Calculated properties

According to DFT-r2SCAN, neutral Pt$_{Sb}$ in Pt$_{7}$Sb (space group Fm$\bar{3}$m, cubic) (32-atom simulation cell) has a density of states N(E) averaged over approximately E$_{F}$ ± 0.4 eV of 1.151 states/eV per atom.
According to PET-OMAD-S (machine-learned potential), ZnAgY$_{4}$ (space group P4/mmm, tetragonal) has a minimum optical phonon frequency ω$_{min}$ at the Γ point (imaginary modes negative) of 66.34 1/cm.
At the DFT-HSE06 level, NiLaN (space group P4$_{2}$/mmc, tetragonal) shows a density of states N(E) averaged over approximately E$_{F}$ ± 0.4 eV of 0.181 states/eV per atom.
According to HISS, the AlGa$_{2}$Ca (001) surface (space group Pnma, orthorhombic) (thickness t = 5.6 Å) has a work function of 3.8 eV.
At the DFT-r2SCAN level, the PtZrGe (001) surface (space group Pnma, orthorhombic) (thickness t = 11.5 Å) shows an average nearest-neighbor distance of 2.620 Å, an extent of the slab's atomic coordinates along the surface normal of 10.13 Å and a shortest interatomic distance of 2.521 Å.
According to DFT-PBEsol, the Au$_{3}$Mn (100) surface (space group I4/mmm, tetragonal) (thickness t = 6.0 Å) has an average nearest-neighbor distance of 2.808 Å, an extent of the slab's atomic coordinates along the surface normal of 3.989 Å and a shortest interatomic distance of 2.773 Å.
According to mBEEF, neutral Va$_{N}$ (site 3 of 3) in MoNb$_{5}$C$_{3}$N$_{3}$ (space group P3m1, trigonal) (48-atom simulation cell) has a density of states N(E) averaged over approximately E$_{F}$ ± 0.4 eV of 0.370 states/eV per atom.
At the HSEsol level, a neutral Cl vacancy in Cs2AgCl (space group Cmcm) (40-atom cell) shows a total spin magnetic moment of the cell of 1 μB and a maximum site-projected spin moment of 0.011 μB.
At the DFT-r2SCAN level, the (100) surface of orthorhombic YFeO3 (space group Pnma) (11.1 Å film) (remark: doubtful: it includes the strain energy of another functional's geometry) shows a γ$_{surf}$ of 1.2 J m-2.
At the SevenNet-l3i5 (machine-learned potential) level, the Al$_{2}$SiSe (110) surface (space group I$\bar{4}$2d, tetragonal) (thickness t = 10.1 Å) shows a γ$_{surf}$ of 0.6 J m-2.
At the DFT-PBEsol level, SnZn$_{4}$La$_{2}$Ge$_{3}$ (space group C222, orthorhombic) shows an a-axis length of 6.327 Å, a b-axis length of 6.336 Å and a cell parameter along the c axis of 10.06 Å.
According to DD-RSH-CAM, neutral Va$_{Cr}$ in TaCrCa$_{2}$O$_{6}$ (space group C2/m, monoclinic) (40-atom simulation cell) (remark: not the ground state) has a total spin magnetic moment of the cell of 6 μB and a maximum site-projected spin moment of 1.888 μB.
At the DFT-PBEsol level, IrCa$_{2}$Sr (space group Cmcm, orthorhombic) shows a minimum optical phonon frequency ω$_{min}$ at the Γ point (imaginary modes negative) of 50.94 1/cm.
At the DFT-r2SCAN level, Ca$_{3}$SrO$_{12}$ (space group C2, monoclinic) shows a formation energy of -1.6 eV per atom.
According to HSEsol, the GeSc$_{2}$Te$_{4}$ (100) surface (space group I$\bar{4}$m2, tetragonal) (thickness t = 14.6 Å) has a theoretical minimum direct band gap of 1.217 eV.
At the DFT-r2SCAN level, Ti$_{2}$Si$_{3}$ (space group P6$_{3}$/mmc, hexagonal) shows an a-axis length of 3.585 Å and a cell parameter along the c axis of 14.86 Å.